{"formula": "Au", "case": "(001)-oriented slab, thickness ~12 Å, Ta replacing the outermost Au atoms", "xc": "r2SCAN", "electron work function [eV]": 5.01}
{"formula": "Bi1 Sb1 Te3", "case": "2D sheet", "xc": "PBE", "length of lattice vector a [Å]": 4.359, "length of lattice vector b [Å]": 7.566, "nearest-neighbor distance averaged over all atoms [Å]": 3.041, "distance between the outermost atomic planes [Å]": 7.500, "mean bond length at the Te site for 3-fold coordination [Å]": 3.105}
{"formula": "N2 Ta1 W1", "sg": "Pmm2, No. 25", "case": "substitutional O on the N site (O_{N}) (next to 6 Ta), 1 in every 12 substituted", "xc": "r2SCAN", "energy of substitution [eV]": -0.03}
{"formula": "Ag4 Mg3 Pb1 Pt4", "sg": "Pmm2, No. 25", "xc": "LDA", "V/N [Å³/atom]": 17.7}